Calculated properties

Calculations on the CH<sub>2</sub>NH<sub>2</sub> adsorbate on Ru(10-15) with r2SCAN+rVV10//rev-vdW-DF2 (remark: the same calculation in rev-vdW-DF2 missed its lab check) yield an E<sub>f</sub> [CH<sub>4</sub>(g)/NH<sub>3</sub>(g)/H<sub>2</sub>(g) reference] of -0.33 eV.